Simulation summary

Q: What does HSE06+D3 give for C4H5N3O2 in P1, triclinic (at 6 GPa)?
A: The calculated Eg (direct) is 2.961 eV and the directionally averaged hole effective mass (harmonic mean) is 1.357 m0.

Q: What does GGA-PBEsol give for GeO2 (germanium dioxide) in P63/mmc, hexagonal (remark: doubtful)?
A: The directionally averaged hole effective mass (harmonic mean) is 2.038 m0.